ZnWO₄ (010)–Tl (0001) interface by r2SCAN+rVV10 with HSE06 band edges -> Φ_Bn 0.369 eV
tetragonal TeO₂ (110) with a tetragonal NbAs (103) overlayer, fit 3 by r2SCAN+rVV10 with HSE06 band edges (remark: this method failed a lab check: a barrier's change between two metals on one substrate) -> Φ_Bn 1.90 eV, Φ_Bp 2.22 eV
tetragonal PbTiO₃ (100) with a tetragonal Zr₅Te₄ (100) overlayer by r2SCAN+rVV10 with HSE06 band edges (remark: this method failed a lab check: a barrier's change between two metals on one substrate) -> Φ_Bn 0.306 eV, Φ_Bp 2.55 eV
half-Heusler VFeSb (100) with a cubic TiN (100) overlayer by r2SCAN+rVV10 with HSE06 band edges (remark: this method failed a lab check: a barrier's change between two metals on one substrate) -> Φ_Bn 0.722 eV, Φ_Bp 0.722 eV
tetragonal Ba₂ZrO₄ (001) with an orthorhombic FeAl₆ (100) overlayer by r2SCAN+rVV10 with HSE06 band edges (remark: this method failed a lab check: a barrier's change between two metals on one substrate) -> Φ_Bn 0.329 eV, Φ_Bp 4.28 eV
rhombohedral LaSb₅O₁₂ (101̄4) with a cubic Nb₃Pt (110) overlayer by r2SCAN+rVV10 with HSE06 band edges (remark: this method failed a lab check: a barrier's change between two metals on one substrate) -> Φ_Bn 1.44 eV, Φ_Bp 3.26 eV
c-BN (110) with a cubic MgAg (100) overlayer by r2SCAN+rVV10 with HSE06 band edges (remark: this method failed a lab check: a barrier's change between two metals on one substrate) -> Φ_Bn 2.11 eV, Φ_Bp 3.68 eV
cubic CsBr (110) with a fcc Au (111) overlayer by r2SCAN+rVV10 with HSE06 band edges (remark: this method failed a lab check: a barrier's change between two metals on one substrate) -> Φ_Bn 3.40 eV, Φ_Bp 2.16 eV